| Formula | Symmetry | Case | Functional | Remark | Result |
|---|---|---|---|---|---|
| Cl_i in a-In-Ga-O (In:Ga = 1:5) | - | mean over sites | DFT-r2SCAN | a learned potential made the glass; not checked against measurements; a lower hop is often missed; one hop doesn't show how mobile it is | minimum single-hop activation energy for Cl migration, q = -1 1.23 eV |
| clean Ge(100)-p(2×2) with buckled dimers | - | Hf atom (bonded to 4 N, and to 2 Ge of the surface) of intact adsorbed Hf(NMe2)4, coverage 0.78 per nm² | r²SCAN on r²SCAN+rVV10 geometries | - | ground-state Bader charge of Hf 2.29 e |
| hexagonal La₂O₃ | P3̄m1 | Hf(La)–Hᵢ complex, charge -1, spin 1/2, about Cs symmetry, nucleus: La with 7 O at 2.32 to 2.79 Å, 3.86 Å from the atom with the most spin, mean of 2 alike | DFT-HSE06 | hardly checked against measurements for such a metal; a lower, rearranged state exists; the cell is far too small for this state; the orbital term is left out, and may be large; the isotropic part lacks core polarization | ¹³⁹La isotropic hyperfine coupling constant 21.2 MHz; axial component T of the ¹³⁹La A-tensor (A∥ = a_iso + 2T) -0.39 MHz |
| N2 adsorbed on α-cristobalite SiO2(101) with 4.9 F per nm² | - | coverage 0.61 per nm², intact | HSE06-D3//r²SCAN+rVV10 | not checked against measurements | binding energy to the surface (negative if bound) -0.15 eV |